Simulation summary

When neutral antisite In on the Co sublattice (In_Co) in CoInSb [F-43m, no. 216] (relative to the pure elements, supercell of 24 atoms) is calculated with GGA-PBEsol, the defect formation energy is 1.52 eV.
We ran HSE on a neutral In vacancy (V_In) in InNb2 [I4/mmm, no. 139] (supercell of 27 atoms, under niobium-rich conditions) (remark: doubtful: it includes the strain energy of another functional's geometry) and found that its defect formation energy is 3.46 eV.
When a neutral Pb vacancy (V_Pb) in PbCaSr2Te4 [P2/m, no. 10] (relative to the pure elements, supercell of 32 atoms) is calculated with GGA-PBEsol (remark: doubtful), the defect formation energy is 3.07 eV.
We ran MACE-MPA-0 (machine-learned potential) on neutral antisite Zr on the Ti sublattice (Zr_Ti) (site 1 of 2) in Ti4ZrN2 [R-3m, no. 166] (relative to the pure elements, supercell of 28 atoms) and found that its defect formation energy is 0.52 eV.
When a neutral vanadium interstitial in VMn3Ag3Se8 [R-3m, no. 166] (relative to the pure elements, supercell of 30 atoms) is calculated with GGA-PBEsol, the defect formation energy is 0.41 eV.
We ran OFR2 on a neutral Mg vacancy (site 2 of 5) in Mg12AuIn3 [P4/mmm] (32-atom cell, from the pure elements) (remark: doubtful: it includes the strain energy of another functional's geometry) and found that its defect formation energy is 0.77 eV.
When a neutral Ga vacancy in FeCoGa2 [P4/mmm] (32-atom cell, from the pure elements) is calculated with GGA-PBEsol, the defect formation energy is 2.54 eV.
When a neutral Al interstitial (Al_i) in AlTi [P3m1, no. 156] (supercell of 40 atoms, under aluminum-rich conditions) is calculated with r²SCAN (remark: doubtful: a label or description may not fit the structure that was computed), the defect formation energy is 2.40 eV.